Calculated properties

r2SCAN meta-GGA predicts that Zr6SiBi2 (P-62m) has a distance between the nearest zirconium and silicon atoms of 2.69 Å and a distance between the nearest zirconium and bismuth atoms of 2.99 Å.